Q: What does rev-vdW-DF2 give for the band of the O-H stretch of hydrogen-bonded OH bonded to Si (one mode per cell) at the reacting site after the step O-H* + (O)2Hf(NEtMe)2* → (O)3Hf(NEtMe)* + HNEtMe (earlier: Hf(NEtMe)4 binds at O-H and loses NEtMe as HNEtMe, then the grafted group loses NEtMe as HNEtMe to another O-H) on amorphous SiO2 with 4.1 OH per nm² (1.5 nm² cell) (remark: one small patch, and a learned potential made the glass; the product may have lower forms)?
A: The average length of the bonds undergoing the stretching vibration is 0.986 Å.